DFT results

initially bare ($\bar{1}$11)-oriented monoclinic HfO$_{2}$ with 1.5 × 10¹⁴ S atoms/cm² incorporated in place of O (lateral cell area of 1.31 nm²) was studied in HSE06//r2SCAN+rVV10, where its change in the vacuum level from the unmodified surface, with potentials aligned deep in the slab equals 0.50 eV.

a rearranged form of bare β-Si3N4(0001), after replacing 2 N by 3 O at 0.7 places per nm² (lateral cell area of 1.50 nm²) was studied in HSE06//r2SCAN+rVV10, where its change in the vacuum level from the unmodified surface, with potentials aligned deep in the slab equals 0.07 eV.

Within r2SCAN+rVV10, initially clean rutile TiO$_{2}$(110) with 5.2 O atoms per nm² each replaced by 2 F atoms (lateral cell area of 1.15 nm²) (remark: sensitive to the slab's thickness) is found to have a change in the vacuum level from the unmodified surface, with potentials aligned deep in the slab of 1.73 eV.

HF-adsorbed AlN(10$\bar{1}$0) (surface density 6.5 HF nm⁻², no preadsorbed species) (lateral cell area of 0.93 nm²) was studied in RPBE//r2SCAN+rVV10, where its change in the vacuum level from the unmodified surface, with potentials aligned deep in the slab equals 2.23 eV.